Computed values

At the LDA level, B4Sb3As in P-43m (remark: doubtful: it includes the strain energy of another functional's geometry) shows an energy of mixing ΔE_mix (reference states: BAs and BSb, both in space group F-43m) of 42.86 meV atom⁻¹.

At the PET-MAD-S 1.6 (machine-learned potential) level, B4SbAs3 in P-43m shows an energy of mixing ΔE_mix (reference states: BAs and BSb, both in space group F-43m) of 46.33 meV atom⁻¹.